Simulation summary

When Ca5P9 [Fdd2] is calculated with r²SCAN, the resistivity times mean free path along worst axis is 113 ×10⁻¹⁶ Ω m².